| Formula | Space group | System | Theory | Result |
|---|---|---|---|---|
| Fe₄Pt₂Pd₃ | C2/m | (1 0 0)-oriented surface, 16.0 Å thick | HSE12s | density of states within about 0.2 eV of the Fermi energy 0.307 states/eV per atom; highest spin magnetic moment among all atomic sites 3.680 μ_B |
| Pt₅Al | Cmmm | (0 1 0)-oriented surface, 11.7 Å thick | PET-MAD-S 1.6 (machine-learned potential) | surface energy γ 1.84 J/m^2 |